First-principles data

Ca4Ir4Ru3Au (space group P2/m) / GGA-PBEsol (remark: doubtful: the cell and its end members may not have kept one structure) / energy of mixing ΔE_mix (reference states: CaIrAu and CaIrRu, both in space group Imma): -14.09 meV atom⁻¹